DFT results

Formula; Space group; Method; Cell volume per atom [A^3/atom]
Pd4ZrHf2Ge2Si2; Immm; PBEsol; 16